Simulation summary

According to r2SCAN on HSE06 geometries, Ge on Si's site next to interstitial Cr in diamond cubic Si (Fd-3m) (charge +1, spin 5/2, about C2v symmetry, nucleus: Si with 4 Si at 2.33 to 2.35 Å, 4.8 Å from the atom with the most spin, mean of 2 alike) (remark: the isotropic part lacks core polarization) has an isotropic ²⁹Si hyperfine parameter A_iso of -3.52 MHz and an A_dip(²⁹Si) (A∥ = A_iso + 2A_dip) of -0.23 MHz.